Simulation summary

beta-Ga2O3 [C2/m, monoclinic], Re at the Ga position, charge +3, spin 1/2, on the Ga site with 6 O at a mean 2.00 Å, about Cs symmetry, nucleus: Re with 6 O at 1.86 to 2.02 Å, part of the defect and with the most spin by DD-PBE0 on HSE06 geometries (remark: transition-metal guests' couplings missed their lab check; the orbital term is left out, and may be large) -> anisotropic ¹⁸⁷Re hyperfine constant b (A∥ = a + 2b) -244 MHz
wurtzite ZnO [P63mc], Re on Zn's site, charge +3, spin 1, about C3v symmetry, nucleus: Re with 5 O at 1.86 to 2.10 Å, part of the defect and with the most spin by PBEsol on HSE06 geometries (remark: transition-metal guests' couplings missed their lab check; the orbital term is left out, and may be large) -> anisotropic ¹⁸⁷Re hyperfine constant b (A∥ = a + 2b) 105 MHz